Relaxed structures from a DFT study of Zn on Al's site in AlAs (F-43m)

They can include metastable forms, forms that only their symmetry keeps from distorting, and reference structures, such as a clean host or a free molecule. Many lattices were held, and may come from another functional. Learned potentials proposed many of the starting structures, and made any amorphous part.

A supercell with the defect (107 Al, 108 As and 1 Zn atoms, charge -1), relaxed in r2SCAN:
216
Lattice="0 0 17.0359 0 17.0361 0 -17.0361 0 0" pbc="T T T"
Al -11.37 0 0
Al -5.666 0 0
Zn 0 0.001 0.002
Al -14.208 2.828 0.026
Al -8.518 2.837 0
Al -11.355 5.681 0.002
Al 0 5.667 0
Al -14.199 8.518 0
Al -8.518 8.518 0
Al -2.837 8.518 0
Al -5.681 11.355 0.002
Al 0 11.369 0
Al -8.518 14.199 0
Al -2.826 14.209 0.026
As -15.617 1.42 1.417
As -9.94 1.418 1.418
As -4.249 1.419 1.418
As -1.419 4.249 1.419
As -12.771 4.266 1.419
As -7.098 4.258 1.42
As -15.618 7.097 1.418
As -9.935 7.102 1.42
As -4.259 7.098 1.42
As -12.778 9.939 1.42
As -7.102 9.935 1.42
As -1.418 9.94 1.418
As -15.618 12.789 1.418
As -9.939 12.778 1.42
As -4.265 12.771 1.419
As -12.789 15.618 1.418
As -7.097 15.618 1.418
As -1.419 15.619 1.418
Al -14.209 0.027 2.826
Al -8.518 0 2.837
Al -17.01 2.827 2.827
Al -11.36 2.84 2.84
Al -5.67 2.832 2.833
Al -14.196 5.676 2.84
Al -8.517 5.677 2.839
Al -2.832 5.67 2.833
Al -11.359 8.519 2.839
Al -5.678 8.517 2.839
Al 0 8.518 2.837
Al -14.204 11.366 2.832
Al -8.519 11.359 2.839
Al -2.84 11.36 2.84
Al -11.366 14.204 2.832
Al -5.676 14.196 2.84
Al -0.027 14.21 2.826
Al -2.827 17.01 2.827
As -1.419 1.419 4.247
As -15.618 15.618 4.247
As -12.771 1.42 4.265
As -7.098 1.42 4.258
As -15.617 4.266 4.265
As -9.938 4.26 4.259
As -4.258 4.258 4.258
As -12.777 7.098 4.259
As -7.098 7.098 4.259
As -1.421 7.098 4.258
As -15.616 9.939 4.258
As -9.939 9.939 4.259
As -4.26 9.938 4.259
As -12.779 12.779 4.257
As -7.098 12.777 4.259
As -1.42 12.771 4.265
As -9.939 15.616 4.258
As -4.266 15.617 4.265
Al -11.356 0.002 5.68
Al 0 0 5.666
Al -14.196 2.84 5.676
Al -8.517 2.839 5.677
Al -2.832 2.832 5.671
Al -17.034 5.681 5.681
Al -11.357 5.679 5.679
Al -5.676 5.676 5.676
Al -14.197 8.519 5.677
Al -8.518 8.518 5.678
Al -2.839 8.517 5.677
Al -11.36 11.36 5.676
Al -5.679 11.358 5.679
Al -0.002 11.356 5.68
Al -14.204 14.204 5.67
Al -8.519 14.197 5.677
Al -2.84 14.197 5.676
Al -5.68 17.034 5.681
As -15.618 1.418 7.096
As -9.935 1.421 7.101
As -4.258 1.42 7.097
As -12.777 4.26 7.098
As -7.098 4.259 7.098
As -1.42 4.258 7.097
As -15.616 7.102 7.101
As -9.937 7.1 7.099
As -4.26 7.098 7.098
As -12.777 9.939 7.097
As -7.1 9.937 7.099
As -1.421 9.935 7.101
As -15.616 12.778 7.097
As -9.939 12.777 7.097
As -4.26 12.777 7.098
As -12.778 15.616 7.097
As -7.102 15.616 7.101
As -1.418 15.618 7.096
Al -14.199 0 8.518
Al -8.518 0 8.518
Al -2.837 0 8.518
Al -11.359 2.839 8.519
Al -5.677 2.839 8.517
Al 0 2.837 8.518
Al -14.197 5.677 8.519
Al -8.518 5.678 8.518
Al -2.839 5.677 8.517
Al -11.358 8.518 8.518
Al -5.678 8.518 8.518
Al 0 8.518 8.518
Al -14.197 11.359 8.517
Al -8.518 11.358 8.518
Al -2.839 11.359 8.519
Al -11.359 14.197 8.517
Al -5.677 14.197 8.519
Al 0 14.199 8.518
As -12.778 1.421 9.938
As -7.101 1.421 9.935
As -1.418 1.418 9.94
As -15.616 4.258 9.938
As -9.938 4.259 9.938
As -4.259 4.259 9.938
As -12.777 7.098 9.938
As -7.099 7.099 9.937
As -1.421 7.101 9.935
As -15.616 9.935 9.934
As -9.937 9.937 9.936
As -4.259 9.938 9.938
As -12.777 12.777 9.938
As -7.098 12.777 9.938
As -1.421 12.778 9.938
As -15.618 15.618 9.939
As -9.935 15.616 9.934
As -4.258 15.616 9.938
Al -5.68 0.002 11.356
Al 0 -0.001 11.37
Al -14.204 2.832 11.366
Al -8.519 2.839 11.359
Al -2.839 2.839 11.361
Al -11.36 5.676 11.36
Al -5.678 5.678 11.358
Al -0.002 5.68 11.356
Al -14.197 8.517 11.359
Al -8.518 8.518 11.358
Al -2.839 8.519 11.359
Al -17.034 11.355 11.355
Al -11.358 11.357 11.357
Al -5.676 11.36 11.36
Al -14.196 14.196 11.36
Al -8.517 14.197 11.359
Al -2.832 14.203 11.366
Al -11.355 17.034 11.355
As -15.618 1.419 12.788
As -9.939 1.42 12.778
As -4.264 1.419 12.771
As -12.778 4.258 12.778
As -7.098 4.259 12.777
As -1.419 4.265 12.771
As -15.616 7.098 12.777
As -9.938 7.098 12.777
As -4.259 7.098 12.777
As -12.777 9.938 12.776
As -7.098 9.938 12.777
As -1.421 9.939 12.778
As -15.617 12.771 12.77
As -9.938 12.777 12.776
As -4.258 12.778 12.778
As -12.771 15.617 12.771
As -7.098 15.616 12.777
As -1.419 15.617 12.788
Al -8.518 0 14.199
Al -2.825 0.026 14.211
Al -11.366 2.832 14.204
Al -5.675 2.839 14.197
Al -0.026 2.826 14.21
Al -14.203 5.671 14.203
Al -8.519 5.677 14.197
Al -2.839 5.675 14.197
Al -11.359 8.517 14.197
Al -5.677 8.519 14.197
Al 0 8.518 14.199
Al -14.196 11.36 14.196
Al -8.517 11.359 14.197
Al -2.832 11.365 14.204
Al -17.01 14.208 14.209
Al -11.36 14.196 14.196
Al -5.67 14.203 14.203
Al -14.21 17.009 14.21
As -12.788 1.419 15.617
As -7.096 1.418 15.618
As -1.418 1.419 15.62
As -15.617 4.249 15.617
As -9.939 4.258 15.615
As -4.265 4.265 15.617
As -12.778 7.098 15.615
As -7.101 7.101 15.615
As -1.418 7.096 15.618
As -15.618 9.94 15.618
As -9.935 9.935 15.615
As -4.258 9.939 15.615
As -12.772 12.772 15.617
As -7.098 12.778 15.615
As -1.419 12.788 15.617
As -15.62 15.619 15.617
As -9.94 15.618 15.618
As -4.249 15.617 15.617
Al -2.827 2.828 17.011
Al -5.68 5.68 17.034
Al -11.356 11.356 17.034
Al -14.211 14.21 17.009
